Calculated properties

1. orthorhombic Nb5O12F in No. 51: HSE06 theoretical band gap 3.09 eV
2. monoclinic Cs3Rb3Zn2O5 in No. 8: HSE06 theoretical band gap 2.96 eV
3. orthorhombic PuGa4 in No. 74: r²SCAN theoretical band gap 0.00 eV
4. Sc6Pd5In in Immm: r²SCAN theoretical band gap 0.00 eV